Calculated properties

Hf3N4 in Fd-3m
functional: r²SCAN
density-of-states mass of conduction electrons: 0.58 m_0
effective density of states in the conduction band at 300 K: 1.1e+19 per cm³
energy difference between the first and second conduction bands: 0.00 eV
effective hole mass: 0.72 m_0
hole DOS mass mdh: 2.9 m_0
VB effective density of states at 300 K: 1.3e+20 per cm³

Cs2BaPuO6 in Fm-3m
functional: r2SCAN shifted to the HSE06 gap + spin-orbit coupling
α_direct at λ = 589 nm: 0.065 per μm
theoretical maximum power conversion efficiency of a 0.5 μm thick solar cell from direct absorption: 10.7 %

C₆H₂₀N₃O₈P in P2₁
functional: r2SCAN+rVV10
formation energy from the elements: -0.74 eV atom⁻¹

CsTaSiS₅ in P-1
functional: r2SCAN+rVV10
NN Si–S separation: 2.10 Å
NN Ta–S separation: 2.32 Å
NN Cs–S separation: 3.50 Å

Y₄NiRh₂ in R-3m
functional: r²SCAN
Re εr at 633 nm wavelength: -3.6
imaginary relative permittivity (2nk) at 633 nm: 14

PtAuIn₄ in P4/mmm
functional: r²SCAN
energy width ΔE of the hyperbolic window: 0.00 eV
mean ε2 over 800–2500 nm (interband only, no Drude term): 21

LaRh₂Ge₂ in I4/mmm
functional: r²SCAN
formation energy from the elements: -0.97 eV atom⁻¹

ScHfIrAu in P4mm
functional: r²SCAN
formation energy from the elements: -0.84 eV atom⁻¹

CrRuZn in I4mm
functional: r²SCAN
small-sphere absorption in water over the 400–700 nm range: 9.4 μm²/μm³
small-sphere absorption in water over the 700–1350 nm range: 3.4 μm²/μm³

CeMgSn in Pnma
functional: r²SCAN
d(log moment)/d(log volume): 0.20
bulk modulus −V(∂P/∂V): 52.6 GPa

Tl₃Cr₂HfS₆ in C2/m
functional: r²SCAN
N(EF): 0.19 per eV per atom

Hf8Ti2FeSb5 in I422
functional: r²SCAN
local magnetic moment on Ti: -0.04 μB
local magnetic moment on Fe: 2.51 μB

Sc₃NiAl₃Ge₂ in P-62m
functional: r²SCAN
imaginary part of the interband dielectric function at 0.5 eV: 23
imaginary part of the interband dielectric function at 0.75 eV: 13
imaginary part of the interband dielectric function at 1 eV: 15
imaginary part of the interband dielectric function at 1.25 eV: 23
imaginary part of the interband dielectric function at 1.5 eV: 24
imaginary part of the interband dielectric function at 2 eV: 21

Ce₃Cd₂As₆ in P-1
functional: r²SCAN
magnetization: 0.13 T
spin polarization P at the Fermi energy: 49 %

C₄H₆O₂S₂ in P-1
functional: r2SCAN + spin-orbit coupling
spin splitting of the valence band: 0.00 meV
k-linear spin-splitting coefficient of the valence band: 0.00 eV Å
conduction-band spin splitting: 0.00 meV
CB spin-splitting coefficient α: 0.00 eV Å

RhSnRuO₆ in P4₂nm
functional: r²SCAN
local magnetic moment on Rh: -0.27 μB
local magnetic moment on Ru: 0.88 μB

Hf2MnRh in P4/mmm
functional: r²SCAN
Hf 5d electron count per atom (filled states): 3.0
occupied Hf 5d band centre relative to EF: -2.52 eV
Mn 3d electron count per atom (filled states): 6.0
occupied Mn 3d band centre relative to EF: -1.09 eV
Rh 4d electron count per atom (filled states): 8.2
occupied Rh 4d band centre relative to EF: -3.52 eV

LaCoAl in P2₁/c
functional: r²SCAN
Re εr at 633 nm wavelength: 4.9
imaginary relative permittivity (2nk) at 633 nm: 20

Ba₂SbO₂Se₂ in I4/mmm, 121Sb Mössbauer parameters
functional: r²SCAN
Sb isomer shift relative to InSb: -3.52 mm/s
quadrupolar coupling constant at the Sb nucleus: 7.38 mm/s
Sb-site Vzz: -16.8 ×10²¹ V/m²
antimony electric field gradient (EFG) asymmetry parameter: 0.00

LiMoF4 in P21/c
functional: HSE06
calculated energy band gap: 3.99 eV

Ca₃MgSc₃Se₈ in R-3m
functional: r²SCAN
bare Drude plasma energy: 2.29 eV
smallest eigenvalue of the unscreened plasma frequency tensor: 2.12 eV
ħω of the lowest plasmon: 0.87 eV
extent of the optically clear region above the plasmon energy: 0.05 eV
solar absorptance αs (opaque): 78 %
light transmittance τv of a 10 nm layer: 85 %

Bi₂AlCrO₆ in R3
functional: r2SCAN+U
density-of-states mass of conduction electrons: 1.0 m_0
effective density of states in the conduction band at 300 K: 2.5e+19 per cm³
energy difference from the first conduction band to the next with the same spin: 0.55 eV
effective hole mass: 3.9 m_0
hole DOS mass mdh: 9.7 m_0
VB effective density of states at 300 K: 7.6e+20 per cm³

Rb₂In₂(Te₄O₁₀)(TeO₃)₂ in P-1
functional: r²SCAN
energy above hull (E_hull): 0.0 meV per atom
cohesive energy (E_coh): 3.90 eV atom⁻¹
ρ_calc: 5.11 g/cm³
ΔHf (incl. SOC): -1.378 eV atom⁻¹

RbSr₃Br₇ in C2/m
functional: r2SCAN+rVV10
[10−1]-direction electron mass: 0.34 m_0
effective electron mass m*e (⊥ to that direction): 0.39 m_0